Simulation summary

compound; space group; method; calculated direct band gap [eV]
KRbLiVTe4; I-4; DFT (LDA); 0.538